Calculations on Y5IrGe2 [No. 62] with r2SCAN yield a mean Bader basin volume (Y) of 17.8 Å³, a mean Bader basin volume (Ir) of 38.6 Å³ and a mean Bader basin volume (Ge) of 36.3 Å³.
Calculations on Nb5PdAu4 [P4/mmm] with r2SCAN yield an interband ε2 (0.5 eV) of 74, an interband ε2 (0.75 eV) of 50, an interband ε2 (1 eV) of 37, an interband ε2 (1.25 eV) of 27, an interband ε2 (1.5 eV) of 24 and an interband ε2 (2 eV) of 17.
With r2SCAN+SOC, we obtain for K2Hf(AsO4)2 [P-3] a valence spin splitting of 0.00 meV, a valence spin splitting coefficient α of 0.00 eV Å, a conduction spin splitting of 0.00 meV and a conduction spin splitting coefficient α of 0.00 eV Å.
Calculations on CsNaHfO3 [No. 63] with r2SCAN yield a volume of 17.4 Å³/atom.
Calculations on CaZrCl6 [C2/m] with r2SCAN+rVV10 yield a quadrupole coupling size (Zr) of 4.94 MHz and a highest NQR line (Zr) of 1.47 MHz.
Calculations on C12H13N5O2S [P-1] with r2SCAN+rVV10 yield a mean Bader charge (C) of 0.48 e, a mean Bader charge (H) of 0.16 e, a mean Bader charge (O) of -1.20 e, a mean Bader charge (N) of -1.10 e and a mean Bader charge (S) of 0.06 e.
With r2SCAN, we obtain for Ni4Zn3Al [P4/mmm] (remark: metallic, and in good metals electrons carry most of the heat) a bulk over shear modulus of 2.68, a longitudinal sound speed of 5.59 km/s, a transverse sound speed of 2.79 km/s, a mean sound speed of 3.13 km/s, a Debye temperature of 412 K and a minimum lattice thermal conductivity of 1.2 W/(m K).
Calculations on the 99Ru Mössbauer spectrum of MoRu [C2/m] with r2SCAN yield an isomer shift against Ru metal (Ru) of 0.08 mm/s, a quadrupole coupling (Ru) of 0.17 mm/s, a field gradient Vzz (Ru) of 2.19 ×10²¹ V/m² and a field gradient's asymmetry (Ru) of 0.88.